GaYCs2Br6 [R-3] | r2SCAN+rVV10 | calculated minimum direct band gap: 3.37 eV